Ga-Zn-O in the amorphous phase (Ga:Zn at. ratio 2:1), O atom (bonded to 2 Ga and 1 Zn at 1.86 to 1.95 Å) (the higher in coupling of 2 such), defect-free, melt-quenched sample 5 by LAK on r²SCAN geometries (remark: such values missed their lab check; a learned potential made the glass) → ¹⁷O quadrupolar coupling constant C_Q 5.55 MHz
In-Ga-O in the amorphous phase (In:Ga at. ratio 1:2), O atom (bonded to 2 In and 1 Ga; 2.36 Å from the defect) at interstitial H (charge -1; as a hydroxyl; nearest metals Ga at 2.3 Å, In at 2.5 Å, In at 2.5 Å, In at 2.8 Å and Ga at 3.1 Å) by r²SCAN (remark: such values missed their lab check; a learned potential made the glass; metals trap two of the electrons, and in HSE06 such forms are almost never as stable as charge +1; includes a lasting rearrangement of the glass) → ¹⁷O quadrupolar coupling constant C_Q 4.83 MHz, electric field gradient asymmetry parameter 0.09
In-Zn-O in the amorphous phase (In:Zn at. ratio 1:5), O atom (bonded to 1 In and 3 Zn; 3.24 Å from the defect) at interstitial H (charge +1; as a hydroxyl; nearest metals Zn at 2.3 Å, Zn at 2.4 Å, Zn at 2.5 Å, Zn at 2.5 Å and Zn at 2.8 Å) by r²SCAN (remark: such values missed their lab check; a learned potential made the glass) → ¹⁷O quadrupolar coupling constant C_Q -2.76 MHz, electric field gradient asymmetry parameter 0.52
amorphous In-Zn oxide (In:Zn = 1:1), O atom (bonded to 4 In; to 3 In without the defect; 2.56 Å from the defect) at an O vacancy with one H 3.4 Å away (charge -1; as H on metal; the missing O was bonded to 3 In and 1 Zn; the metals nearest to the vacant site are Zn at 1.6 Å, In at 1.9 Å, In at 1.9 Å, In at 2.8 Å and In at 3.4 Å) by LAK on r²SCAN geometries (remark: such values missed their lab check; a learned potential made the glass; it may ionize in a larger cell; metals trap two of the electrons, and in HSE06 such forms are almost never as stable as charge +1) → ¹⁷O quadrupolar coupling constant C_Q 2.20 MHz
amorphous multicomponent oxide with In, Ga and Zn cations in a mole ratio of 1:3:6, O atom (bonded to 1 Ga and 2 Zn; 2.77 Å from the defect) at an O vacancy (charge +2; the missing O was bonded to 1 Ga and 2 Zn; nearest metals Zn at 2.3 Å, Zn at 2.4 Å, Ga at 2.5 Å, Zn at 2.9 Å and Ga at 3.0 Å) by HSE06 on r²SCAN geometries (remark: such values missed their lab check; a learned potential made the glass) → ¹⁷O quadrupolar coupling constant C_Q 5.27 MHz
Ga2O3 (amorphous), O atom (bonded to 3 Ga; 3.51 Å from the defect) at an O vacancy holding one H (charge -1; as H on metal; the missing O was bonded to 3 Ga; nearest metals Ga at 1.4 Å, Ga at 1.5 Å, Ga at 2.6 Å, Ga at 2.8 Å and Ga at 3.4 Å) by LAK on r²SCAN geometries (remark: such values missed their lab check; a learned potential made the glass; the structure isn't a minimum in HSE06; metals trap two of the electrons) → ¹⁷O quadrupolar coupling constant C_Q 5.48 MHz
In-Zn-O in the amorphous phase (In:Zn at. ratio 1:2), O atom (neighbours Zn at 1.99 Å (which has 5 O), Zn at 2.05 Å (4 O), In at 2.06 Å (4 O), Zn at 2.07 Å (5 O); 2.98 Å from the defect) at an O vacancy holding one H (charge +1; as H on metal; the missing O was bonded to 2 In and 2 Zn; nearest metals Zn at 1.9 Å, In at 2.3 Å, Zn at 2.6 Å, In at 2.7 Å and Zn at 3.1 Å) by r²SCAN (remark: such values missed their lab check; a learned potential made the glass) → ¹⁷O quadrupolar coupling constant C_Q -3.54 MHz, electric field gradient asymmetry parameter 0.44
amorphous In-Ga-Zn oxide (In:Ga:Zn = 3:1:1), O atom (bonded to 1 In, 2 Ga and 1 Zn at 1.92 to 2.20 Å), defect-free, quenched sample 7 by r²SCAN with semicore states (remark: such values missed their lab check; a learned potential made the glass) → ¹⁷O quadrupolar coupling constant C_Q 3.52 MHz
In-Zn-O in the amorphous phase (In:Zn at. ratio 1:3), O atom (bonded to 1 In and 3 Zn; 3.32 Å from the defect) at interstitial H (charge +1; as a hydroxyl; nearest metals Zn at 2.4 Å, Zn at 2.5 Å, Zn at 2.7 Å, In at 2.8 Å and Zn at 3.0 Å) by LAK on r²SCAN geometries (remark: such values missed their lab check; a learned potential made the glass) → ¹⁷O quadrupolar coupling constant C_Q 1.94 MHz
amorphous multicomponent oxide with In, Ga and Zn cations in a mole ratio of 2:1:1, O atom (bonded to 1 In, 1 Ga and 1 Zn; to 1 In, 2 Ga and 1 Zn without the defect; 2.19 Å from the defect) at an O vacancy holding one H (charge +1; as H on metal; the missing O was bonded to 1 In and 2 Ga; nearest metals Ga at 1.7 Å, Ga at 2.2 Å, In at 2.3 Å, In at 3.0 Å and Zn at 3.4 Å) by HSE06 on r²SCAN geometries (remark: such values missed their lab check; a learned potential made the glass) → ¹⁷O quadrupolar coupling constant C_Q 5.22 MHz
amorphous multicomponent oxide with In, Ga and Zn cations in a mole ratio of 5:1:6, O atom (bonded to 4 In; 2.96 Å from the defect) at an O vacancy holding one H (charge +1; as H on metal; the missing O was bonded to 3 In; nearest metals In at 2.1 Å, In at 2.3 Å, In at 2.5 Å, Zn at 3.4 Å and In at 3.5 Å) by r²SCAN (remark: such values missed their lab check; a learned potential made the glass) → ¹⁷O quadrupolar coupling constant C_Q 3.24 MHz, electric field gradient asymmetry parameter 0.74
amorphous Ga-Zn oxide (Ga:Zn = 1:1), O atom (bonded to 3 Ga; to 2 Ga and 1 Zn without the defect; 3.98 Å from the defect) at an O vacancy (charge +2; the missing O was bonded to 2 Ga and 1 Zn; nearest metals Zn at 1.6 Å, Ga at 2.2 Å, Ga at 2.6 Å, Zn at 3.2 Å and Ga at 3.3 Å) by LAK on r²SCAN geometries (remark: such values missed their lab check; a learned potential made the glass; includes a lasting rearrangement of the glass) → ¹⁷O quadrupolar coupling constant C_Q 4.49 MHz
amorphous multicomponent oxide with In, Ga and Zn cations in a mole ratio of 1:4:1, O atom (bonded to 3 In and 1 Ga; 2.65 Å from the defect) at an O vacancy holding one H (charge -1; as H on metal; the missing O was bonded to 2 Ga; nearest metals Ga at 1.9 Å, Ga at 2.3 Å, Zn at 2.6 Å, Ga at 2.9 Å and Zn at 3.0 Å) by HSE06 on r²SCAN geometries (remark: such values missed their lab check; a learned potential made the glass; metals trap two of the electrons, and in HSE06 such forms are almost never as stable as charge +1) → ¹⁷O quadrupolar coupling constant C_Q 2.23 MHz
amorphous multicomponent oxide with In, Ga and Zn cations in a mole ratio of 1:2:1, O atom (neighbours Ga at 1.91 Å (which has 3 O), In at 2.09 Å (6 O), In at 2.10 Å (6 O); 3.18 Å from the defect) at an O vacancy (charge 0; the missing O was bonded to 1 In and 2 Ga; nearest metals Ga at 1.5 Å, Ga at 1.8 Å, In at 2.9 Å, In at 2.9 Å and Zn at 3.2 Å) by r²SCAN (remark: such values missed their lab check; a learned potential made the glass) → ¹⁷O quadrupolar coupling constant C_Q 3.38 MHz, electric field gradient asymmetry parameter 0.10
In-Ga-O in the amorphous phase (In:Ga at. ratio 1:5), O atom (bonded to 3 Ga; 2.51 Å from the defect) at an O vacancy holding one H (charge -1; as H on metal; the missing O was bonded to 1 In and 2 Ga; nearest metals Ga at 1.6 Å, In at 1.7 Å, Ga at 2.2 Å, Ga at 3.3 Å and In at 3.4 Å) by r²SCAN (remark: such values missed their lab check; a learned potential made the glass; metals trap two of the electrons, and in HSE06 such forms are almost never as stable as charge +1; includes a lasting rearrangement of the glass) → ¹⁷O quadrupolar coupling constant C_Q 4.12 MHz, electric field gradient asymmetry parameter 0.77
Ga-Zn-O in the amorphous phase (Ga:Zn at. ratio 1:5), O atom (bonded to 3 Ga; 3.79 Å from the defect) at interstitial H (charge -1; as a hydroxyl; nearest metals Zn at 2.4 Å, Ga at 2.4 Å, Zn at 2.5 Å, Zn at 2.7 Å and Zn at 2.7 Å) by LAK on r²SCAN geometries (remark: such values missed their lab check; a learned potential made the glass; metals trap two of the electrons, and in HSE06 such forms are almost never as stable as charge +1; includes a lasting rearrangement of the glass) → ¹⁷O quadrupolar coupling constant C_Q 4.89 MHz